Calculated properties

At the r²SCAN level, Na₃AgLi₂Sb₂ (P3m1) shows a density of 3.783 g/cm³, a mean nearest-neighbour distance of 2.913 Å, a unit-cell parameter a of 4.881 Å, a length of lattice vector c of 9.240 Å, an average distance d_avg from Na to the 11 nearest atoms of 3.223 Å and an average distance d_avg from Ag to the 11 nearest atoms of 3.088 Å.